Computed values

At the r²SCAN+D3(BJ)+SOC level, InBaP (space group Pnma) shows a N(E) within ~0.4 eV of EF of 0.170 states/eV per atom.
At the PBEsol+SOC level, a Gd_Y center (14-fold site) in Y₃CTe (space group Cmcm) (1 in 18) (remark: doubtful: the cells may be in different spin or electronic states, so their differences needn't come from the stated change) shows a N(E) within ~0.4 eV of EF of 0.760 states/eV per atom.
According to r²SCAN, a (100) slab of Rh₂Sb (space group Pnma) (5.7 Å film) has a N(E) within ~0.4 eV of EF of 0.943 states/eV per atom.
At the vdW-DF-C09 level, CoCrP (space group Pnma) shows a N(E) within ~0.4 eV of EF of 1.027 states/eV per atom, a spin polarisation in the vicinity of the Fermi level of 22.43 % and a maximum atom-resolved spin moment of 1.162 μ_B.
According to HSE06, AuAg4Al (space group Cmmm) has a N(E) within ~0.4 eV of EF of 0.253 states/eV per atom.
According to HSEsol, a Sc_Fe (q = 0) center in Fe₄MnSc (space group F4̄3m) (24-atom cell) has a N(E) within ~0.4 eV of EF of 0.600 states/eV per atom, a spin polarisation in the vicinity of the Fermi level of -57.11 %, a M_tot per cell of 51 μ_B and a maximum atom-resolved spin moment of 4.030 μ_B.
At the PBEsol level, a neutral Pd vacancy in Ca2PdCuAl4 (space group Amm2) (32-atom cell) shows a N(E) within ~0.4 eV of EF of 0.400 states/eV per atom.
At the vdW-DF2 level, a Lu_La center in T′-lanthanum cuprate (space group I4/mmm) (1 in 10) shows a N(E) within ~0.4 eV of EF of 0.249 states/eV per atom.
According to r²SCAN, Cu₅Au₆ (space group Immm) has a N(E) within ~0.4 eV of EF of 0.283 states/eV per atom.
At the HSE06 level, a Ga_Cu center in infinite-layer CuSrO₂ (1 in 8) shows a N(E) within ~0.4 eV of EF of 0.125 states/eV per atom.
According to r²SCAN+SOC, a V_Hf (q = 0) center in TiZrHfTe₆ (space group P3m1) (36-atom cell) has a N(E) within ~0.4 eV of EF of 0.452 states/eV per atom.
According to HSE06, a Vac_Ti (q = 0) center (site 3 of 4) in VTi₄ZrN₆ (space group P1) (36-atom cell) has a N(E) within ~0.4 eV of EF of 0.283 states/eV per atom.
At the rev-vdW-DF2 level, TiNbWAl5 (space group P4/mmm) shows a N(E) within ~0.4 eV of EF of 0.585 states/eV per atom.
At the vdW-DF3-opt1 level, Tl substituting for Al in V7Al (space group R-3m) (1 in 4) shows a N(E) within ~0.4 eV of EF of 1.288 states/eV per atom.
At the HSE06 level, a V_S (q = 0) center (next to 3 Pb) in SnPbS₂ (space group P3m1) (36-atom cell) shows a N(E) within ~0.4 eV of EF of 0.069 states/eV per atom.
According to r²SCAN, a P_Bi center in InBi (indium bismuthide) (space group P4/nmm) (12.5% P) (remark: doubtful: it relaxed to a cell whose proportions differ from the given one's by over 8%) has a N(E) within ~0.4 eV of EF of 0.336 states/eV per atom.
According to HISS, Ir substituting for Si in fluorite-type CoSi2 (space group Fm-3m) (1 in 32) has a N(E) within ~0.4 eV of EF of 0.242 states/eV per atom.
According to HSEsol, a Mo_Hf center in Pd₉NbHf₂ (space group P4/mmm) (1 in 4) has a N(E) within ~0.4 eV of EF of 0.248 states/eV per atom, a spin polarisation in the vicinity of the Fermi level of 57.97 %, a M_tot per cell of 4.766 μ_B and a maximum atom-resolved spin moment of 2.750 μ_B.
At the rVV10 level, a Ti_Nb center in NbAuS₃ (space group P2₁/m) (1 in 6) shows a N(E) within ~0.4 eV of EF of 0.258 states/eV per atom.
At the PBEsol level, an Ir_Co center (next to 10 Co and 2 W) in Co₈W (space group I4/mmm) (1 in 24) shows a N(E) within ~0.4 eV of EF of 1.255 states/eV per atom, a spin polarisation in the vicinity of the Fermi level of -42.62 %, a M_tot per cell of 26.25 μ_B and a maximum atom-resolved spin moment of 1.359 μ_B.
At the PBEsol level, In substituting for Mg in BaMgAl3 (space group I-4m2) (1 in 9) shows a N(E) within ~0.4 eV of EF of 0.347 states/eV per atom.
At the GAM level, a Mn_Ti center in Zn₃Ti₃N (space group Fd3̄m) (1 in 12) shows a N(E) within ~0.4 eV of EF of 0.676 states/eV per atom, a spin polarisation in the vicinity of the Fermi level of -3.58 %, a M_tot per cell of 1.348 μ_B and a maximum atom-resolved spin moment of 3.263 μ_B.
According to r²SCAN+SOC, a K_Sr center in AgSrSi (space group P6₃/mmc) (1 in 8) has a N(E) within ~0.4 eV of EF of 0.700 states/eV per atom.
According to r²SCAN, a V_Cu (q = 0) center (next to 6 In and 3 Sc) in InCuSc (space group P31m) (27-atom cell) has a N(E) within ~0.4 eV of EF of 0.488 states/eV per atom.